Simulation summary

With optB86b-vdW on r2SCAN geometries, we obtain for vacancy-mediated migration of Ni in hafnium(IV) carbide (space group Fm-3m) (on the C sublattice, in a pair with one C vacancy) (remark: not checked against measurements) a solute-vacancy binding energy (positive if they attract) of 0.17 eV. Calculations on Be migration by the vacancy mechanism in VN (space group P-6m2) (on N's site, paired with a vacancy of N) with RPBE on r2SCAN geometries (remark: not checked against measurements; a structure wasn't relaxed in its final electronic state) yield a solute-vacancy binding energy (positive if they attract) of 1.09 eV. Calculations on vacancy-mediated migration of Mg in dinickel silicide (space group Pnma) (substitutional on the Ni site, paired with a Ni vacancy, b < a < c setting) with PBEsol on r2SCAN geometries (remark: not checked against measurements) yield a solute-vacancy binding energy (positive if they attract) of 0.31 eV. Calculations on vacancy-mediated migration of Ge in RuTi (space group Pm-3m) (on the Ru sublattice, in a pair with one Ru vacancy) with r²SCAN (remark: not checked against measurements) yield a solute-vacancy binding energy (positive if they attract) of 0.33 eV. Calculations on vacancy-mediated migration of Ca in AlCTi2 (space group P63/mmc) (on the Al sublattice, in a pair with one Al vacancy) with PBEsol on r2SCAN geometries (remark: not checked against measurements; a structure wasn't relaxed in its final electronic state) yield a solute-vacancy binding energy (positive if they attract) of 0.01 eV. With optB86b-vdW on r2SCAN geometries, we obtain for vacancy-mediated migration of Pd in iridium(IV) oxide (space group P42/mnm) (on the Ir sublattice, in a pair with one Ir vacancy) (remark: not checked against measurements; a structure wasn't relaxed in its final electronic state) a solute-vacancy binding energy (positive if they attract) of 0.06 eV. Calculations on vacancy-mediated migration of Os in copper dialuminide (space group I4/mcm) (on the Al sublattice, in a pair with one Al vacancy) with optB86b-vdW on r2SCAN geometries (remark: not checked against measurements) yield a solute-vacancy binding energy (positive if they attract) of 0.24 eV. Calculations on vacancy-mediated migration of Sb in dipalladium silicide (space group P-62m) (on the Pd sublattice, in a pair with one Pd vacancy) with RPBE on r2SCAN geometries (remark: not checked against measurements; the host rearranges differently round the pair and the lone vacancy) yield a solute-vacancy binding energy (positive if they attract) of 0.37 eV. Calculations on In migration by the vacancy mechanism in Ru2Al3 (space group I4/mmm) (on Ru's site, paired with a vacancy of Ru) with RPBE on r2SCAN geometries (remark: not checked against measurements) yield a solute-vacancy binding energy (positive if they attract) of 0.33 eV. Calculations on vacancy-mediated migration of Ga in molybdenum hemicarbide (space group Pbcn) (substituting for Mo, with an Mo vacancy partner, cell setting a < c < b) with r²SCAN (remark: not checked against measurements) yield a solute-vacancy binding energy (positive if they attract) of 0.56 eV. Calculations on vacancy-mediated migration of Ca in titanium monosilicide (space group Pnma) (Si-site substitution plus Si vacancy, b < c < a cell convention) with RPBE on r2SCAN geometries (remark: not checked against measurements; the host rearranges differently round the pair and the lone vacancy; in the lowest pair an atom of Ti has filled the Si vacancy and left its own site empty) yield a solute-vacancy binding energy (positive if they attract) of 1.68 eV. With PBEsol on r2SCAN geometries, we obtain for Cd migration by the vacancy mechanism in ScAl (space group Pm-3m) (on Sc's site, paired with a vacancy of Sc) (remark: not checked against measurements) a solute-vacancy binding energy (positive if they attract) of 0.08 eV. With RPBE on r2SCAN geometries, we obtain for Fe migration by the vacancy mechanism in TiB2 (space group P6/mmm) (on Ti's site, paired with a vacancy of Ti) (remark: not checked against measurements; may not be converged with the cell's size) a solute-vacancy binding energy (positive if they attract) of 0.08 eV. Calculations on vacancy-mediated migration of Y in hafnium diboride (space group P6/mmm) (on the Hf sublattice, in a pair with one Hf vacancy) with PBEsol on r2SCAN geometries (remark: not checked against measurements; may not be converged with the cell's size) yield a solute-vacancy binding energy (positive if they attract) of -0.19 eV. With RPBE on r2SCAN geometries, we obtain for vacancy-mediated migration of Ta in molybdenum mononitride (space group Pnma) (Mo-site substitution plus Mo vacancy, b < c < a cell convention) (remark: not checked against measurements; the perfect host can distort, which makes this less sure) a solute-vacancy binding energy (positive if they attract) of 0.28 eV. Calculations on vacancy-mediated migration of Au in niobium trialuminide (space group I4/mmm) (on the Al sublattice, in a pair with one Al vacancy) with optB86b-vdW on r2SCAN geometries (remark: not checked against measurements) yield a solute-vacancy binding energy (positive if they attract) of -0.15 eV. Calculations on Li migration by the vacancy mechanism in RhAl (space group Pm-3m) (on Al's site, paired with a vacancy of Al) with r²SCAN (remark: not checked against measurements; may not be converged with the cell's size) yield a solute-vacancy binding energy (positive if they attract) of -0.21 eV. Calculations on vacancy-mediated migration of Ni in ruthenium monosilicide (space group Pm-3m) (on the Si sublattice, in a pair with one Si vacancy) with r²SCAN (remark: not checked against measurements; may not be converged with the cell's size) yield a solute-vacancy binding energy (positive if they attract) of -0.22 eV. With optB86b-vdW on r2SCAN geometries, we obtain for Pd migration by the vacancy mechanism in NbSi2 (space group P6222) (on Si's site, paired with a vacancy of Si) (remark: not checked against measurements) a solute-vacancy binding energy (positive if they attract) of 0.26 eV. Calculations on vacancy-mediated migration of Mg in ditantalum carbide (space group P-3m1) (on the Ta sublattice, in a pair with one Ta vacancy) with PBEsol on r2SCAN geometries (remark: not checked against measurements) yield a solute-vacancy binding energy (positive if they attract) of 0.88 eV. With PBEsol on r2SCAN geometries, we obtain for vacancy-mediated migration of Ir in zirconium boride (space group P6/mmm) (on the Zr sublattice, in a pair with one Zr vacancy) (remark: not checked against measurements; may not be converged with the cell's size) a solute-vacancy binding energy (positive if they attract) of 0.76 eV. Calculations on vacancy-mediated migration of Fe in Al3Ni2 (space group P-3m1) (on the Al sublattice, in a pair with one Al vacancy) with optB86b-vdW on r2SCAN geometries (remark: not checked against measurements) yield a solute-vacancy binding energy (positive if they attract) of 0.05 eV. With r²SCAN, we obtain for vacancy-mediated migration of Ti in tungsten monocarbide (space group P-6m2) (on the W sublattice, in a pair with one W vacancy) (remark: not checked against measurements; may not be converged with the cell's size) a solute-vacancy binding energy (positive if they attract) of 0.46 eV. Calculations on vacancy-mediated migration of Cr in titanium disilicide (space group Cmcm) (substituting for Ti, with an Ti vacancy partner, cell setting a < c < b) with optB86b-vdW on r2SCAN geometries (remark: not checked against measurements) yield a solute-vacancy binding energy (positive if they attract) of 0.13 eV. Calculations on vacancy-mediated migration of Ni in zirconium(IV) carbide (space group Fm-3m) (on the Zr sublattice, in a pair with one Zr vacancy) with optB86b-vdW on r2SCAN geometries (remark: not checked against measurements) yield a solute-vacancy binding energy (positive if they attract) of 2.50 eV. Calculations on vacancy-mediated migration of Ge in niobium(III) nitride (space group P-6m2) (on the N sublattice, in a pair with one N vacancy) with r²SCAN (remark: not checked against measurements; a structure wasn't relaxed in its final electronic state) yield a solute-vacancy binding energy (positive if they attract) of 0.39 eV. With RPBE on r2SCAN geometries, we obtain for vacancy-mediated migration of Re in nickel monoaluminide (space group Pm-3m) (on the Al sublattice, in a pair with one Al vacancy) (remark: not checked against measurements; in the lowest pair an atom of Ni has filled the Al vacancy and left its own site empty) a solute-vacancy binding energy (positive if they attract) of 0.30 eV. Calculations on Ag migration by the vacancy mechanism in Ni3Si (space group Pm-3m) (on Ni's site, paired with a vacancy of Ni) with r²SCAN (remark: not checked against measurements) yield a solute-vacancy binding energy (positive if they attract) of 0.37 eV. With RPBE on r2SCAN geometries, we obtain for vacancy-mediated migration of Nb in titanium trialuminide (space group I4/mmm) (starting from Nb_Al + V_Al, lowest-energy pair with Nb moved to the Ti site) (remark: not checked against measurements; the host rearranges differently round the pair and the lone vacancy) a solute-vacancy binding energy (positive if they attract) of 0.47 eV. Calculations on vacancy-mediated migration of Ta in CNTi2 (space group I41/amd) (ordered-alloy cell, substitutional defect at Ti as a complex with a Ti monovacancy) with optB86b-vdW on r2SCAN geometries (remark: not checked against measurements) yield a solute-vacancy binding energy (positive if they attract) of 0.24 eV. Calculations on vacancy-mediated migration of In in hafnium(III) nitride (space group Fm-3m) (on the N sublattice, in a pair with one N vacancy) with PBEsol on r2SCAN geometries (remark: not checked against measurements) yield a solute-vacancy binding energy (positive if they attract) of 0.31 eV. With r²SCAN, we obtain for vacancy-mediated migration of Zn in divanadium nitride (space group P-31m) (substituting for V, as a complex with a vacant V site) (remark: not checked against measurements; a structure wasn't relaxed in its final electronic state) a solute-vacancy binding energy (positive if they attract) of 0.19 eV.